{"formula": "RuCuGa2", "sg": "Fm-3m, cubic", "xc": "r²SCAN", "volumetric mass density [g/cm^3]": 9.425, "mean nearest-neighbour (NN) spacing [Å]": 2.591, "lattice constant a [Å]": 5.984, "average Ga-site bond length (8 nearest neighbors) [Å]": 2.591}